DFT results

PBE0-D3(BJ)//ωB97X-D3(BJ) run on gas-phase dissociative electron attachment e⁻ + W(NMe2) → W + NMe2⁻ (remark: not checked against measurements; includes a large, rough spin-orbit shift; a ground state's spin is unsure) finished: thermochemical reaction threshold ΔE(0 K) = 2.74 eV
r2SCAN-D4//ωB97X-D3(BJ) run on dipolar dissociation (DD) channel e + CF3CHFCHF2 → F⁻ + [CHF2CHCF3]⁺ + e (gas phase, rearranged cation), parent molecule: 1,1,1,2,3,3-hexafluoropropane (remark: not checked against measurements) finished: thermochemical reaction threshold ΔE(0 K) = 10.35 eV
r2SCAN-D4//ωB97X-D3(BJ) run on GeCl(OH)2 + Cl⁻ channel of DEA to gaseous GeCl2(OH)2 (remark: not checked against measurements) finished: thermochemical reaction threshold ΔE(0 K) = 0.31 eV
r2SCAN-D4//ωB97X-D3(BJ) run on polar dissociation of an isolated SiH2(PH3) molecule to SiH2⁻ and PH3⁺ by electron impact (remark: not checked against measurements) finished: thermochemical reaction threshold ΔE(0 K) = 9.55 eV
ωB97M-V//ωB97X-D3(BJ) run on SiCl2(NSi2H6)⁻ formation by electron attachment to gas-phase SiCl3(NSi2H6) with loss of a neutral chlorine atom (remark: not checked against measurements) finished: thermochemical reaction threshold ΔE(0 K) = 2.10 eV
CCSD(T)//ωB97X-D3(BJ) run on gas-phase dissociative electron attachment e⁻ + SeCl(NMe2) → Se(NMe2) + Cl⁻ (remark: not checked against measurements) finished: thermochemical reaction threshold ΔE(0 K) = -0.97 eV
ωB97M-V//ωB97X-D3(BJ) run on H-atom loss on electron ionization of gaseous WHCl (products: WCl⁺ + H + 2 e⁻) (remark: not checked against measurements) finished: thermochemical reaction threshold ΔE(0 K) = 10.94 eV
ωB97M-V//ωB97X-D3(BJ) run on the gas-phase ion-pair formation e⁻ + GeCl2(OMe) → GeCl2⁻ + OCH3⁺ (rearranged) + e⁻ (remark: not checked against measurements) finished: thermochemical reaction threshold ΔE(0 K) = 7.34 eV
ωB97M-V//ωB97X-D3(BJ) run on polar dissociation of an isolated SnF4(NH3) molecule to SnF4⁻ and NH3⁺ by electron impact (remark: not checked against measurements) finished: thermochemical reaction threshold ΔE(0 K) = 8.82 eV
r2SCAN-D4//ωB97X-D3(BJ) run on gas-phase dissociative electron attachment e⁻ + InCl2(OPh) → InCl2⁻ + OPh (remark: not checked against measurements) finished: thermochemical reaction threshold ΔE(0 K) = -1.18 eV
ωB97M-V//ωB97X-D3(BJ) run on gas-phase dissociative electron attachment e⁻ + BMe2(OEt) → BMe2⁻ + OEt (remark: not checked against measurements; a structure keeps a stray imaginary mode) finished: thermochemical reaction threshold ΔE(0 K) = 5.78 eV
r2SCAN-D4//ωB97X-D3(BJ) run on dissociative electron ionisation of an isolated WOF4(AsH3) molecule giving neutral WF4(AsH3), O⁺ and 2 outgoing electrons (remark: not checked against measurements) finished: thermochemical reaction threshold ΔE(0 K) = 21.20 eV
PBE0-D3(BJ)//ωB97X-D3(BJ) run on gas-phase ion-pair formation e⁻ + AlCpH2 → AlH2⁺ + Cp⁻ + e⁻ (remark: not checked against measurements) finished: thermochemical reaction threshold ΔE(0 K) = 8.82 eV
B2GP-PLYP-D3(BJ)//ωB97X-D3(BJ) run on dissociative electron attachment to gas-phase BH producing B⁻ and H (remark: not checked against measurements) finished: thermochemical reaction threshold ΔE(0 K) = 3.18 eV
ωB97M-V//ωB97X-D3(BJ) run on the gas-phase ion-pair formation e⁻ + MgH(NHMe) → Mg(NHMe)⁺ + H⁻ + e⁻ (remark: not checked against measurements) finished: thermochemical reaction threshold ΔE(0 K) = 9.24 eV
CCSD(T)//ωB97X-D3(BJ) run on reaction VO(OH)2(g) + e⁻ → VO(OH)⁻(g) + OH(g) (remark: not checked against measurements; some of this molecule's thresholds have a large triples correction) finished: thermochemical reaction threshold ΔE(0 K) = 3.67 eV